{"compound": "ZnCu₂SiTe₄", "space_group": "Pmm2, No. 25", "system": "temperature: 600, doping: 20", "method": "r2SCAN meta-GGA", "inertial (conductivity) effective mass at 600 K with 10²⁰ electrons/cm³ [m_e]": 0.38, "Fermi surface complexity factor at 600 K for an electron concentration of 10²⁰ cm⁻³": 3.0, "conductivity effective mass at a hole concentration of 10²⁰ cm⁻³ and 600 K [m_e]": 0.54, "p-type Fermi surface complexity factor N_v*K* at 10²⁰ cm⁻³ and 600 K": 4.0, "two-signed thermoelectric power at T = 600 K [uV/K]": 33}
{"compound": "hexagonal Li3P", "space_group": "P63/mmc", "system": "temperature: 600, doping: 20", "method": "r2SCAN meta-GGA", "inertial (conductivity) effective mass at 600 K with 10²⁰ electrons/cm³ [m_e]": 0.34, "Fermi surface complexity factor at 600 K for an electron concentration of 10²⁰ cm⁻³": 1.9, "maximum n-type power factor along the best axis at 600 K (τ = 10 fs) [μW/(cm K²)]": 16.6, "conductivity effective mass at a hole concentration of 10²⁰ cm⁻³ and 600 K [m_e]": 1.03, "p-type Fermi surface complexity factor N_v*K* at 10²⁰ cm⁻³ and 600 K": 2.4, "peak thermoelectric power factor (PF) for holes along the most favourable axis at 600 K with a constant relaxation time of 10 fs [μW/(cm K²)]": 39.6}
{"compound": "NdN", "space_group": "Fm-3m, No. 225", "system": "temperature: 600, doping: 20", "method": "r2SCAN meta-GGA", "inertial (conductivity) effective mass at 600 K with 10²⁰ electrons/cm³ [m_e]": 0.19, "Fermi surface complexity factor at 600 K for an electron concentration of 10²⁰ cm⁻³": 3.7, "maximum n-type power factor along the best axis at 600 K (τ = 10 fs) [μW/(cm K²)]": 18.7, "conductivity effective mass at a hole concentration of 10²⁰ cm⁻³ and 600 K [m_e]": 0.44, "p-type Fermi surface complexity factor N_v*K* at 10²⁰ cm⁻³ and 600 K": 9.5, "peak thermoelectric power factor (PF) for holes along the most favourable axis at 600 K with a constant relaxation time of 10 fs [μW/(cm K²)]": 98.8}
{"compound": "AlSrSiH", "space_group": "P3m1, No. 156", "system": "temperature: 600, doping: 20", "method": "r2SCAN meta-GGA", "inertial (conductivity) effective mass at 600 K with 10²⁰ electrons/cm³ [m_e]": 0.36, "Fermi surface complexity factor at 600 K for an electron concentration of 10²⁰ cm⁻³": 6.7, "maximum n-type power factor along the best axis at 600 K (τ = 10 fs) [μW/(cm K²)]": 58.9, "conductivity effective mass at a hole concentration of 10²⁰ cm⁻³ and 600 K [m_e]": 0.71, "p-type Fermi surface complexity factor N_v*K* at 10²⁰ cm⁻³ and 600 K": 1.4, "peak thermoelectric power factor (PF) for holes along the most favourable axis at 600 K with a constant relaxation time of 10 fs [μW/(cm K²)]": 31.6}